Simulation summary

Calculations on CaCoS2O8 (C2/m) with DFT-PBEsol yield an enthalpy of formation of -1.76 eV atom⁻¹.
With MACE-MPA-0 (machine-learned potential), we obtain for Pb6SiSe8 (F-43m) an enthalpy of formation of -0.38 eV atom⁻¹.
With PET-OMat-S (machine-learned potential), we obtain for Sn2Cd3S3Se2 (R3m) an enthalpy of formation of -0.45 eV atom⁻¹.
Calculations on BaCa2Ag3O6 (C2/m) with MACE-MPA-0 (machine-learned potential) yield an enthalpy of formation of -1.55 eV atom⁻¹.